Computed values

Calculations on Na (111)/Bi2Te3 (0001) with r²SCAN+rVV10 (remark: this method failed a lab check: work of separation) yield a work per unit area to separate the interface into two free surfaces of 0.95 J/m2.

Calculations on Ag2O (110)/PbZrO3 (100) with r²SCAN+rVV10 with HSE06 band edges yield a barrier height for holes going from Ag2O to PbZrO3 of 0.18 eV and a barrier height for electrons going from PbZrO3 to Ag2O of -2.33 eV.

With r²SCAN+rVV10 with HSE06 band edges, we obtain for monolayer h-BN on Os(0001) an electron injection barrier of 3.515 eV and a hole injection barrier of 2.106 eV.

With r²SCAN+rVV10 with HSE06 band edges, we obtain for InSe (0001) [P63/mmc]/PbO (100) a barrier height for holes going from InSe to PbO of -0.05 eV and a barrier height for electrons going from PbO to InSe of -1.83 eV.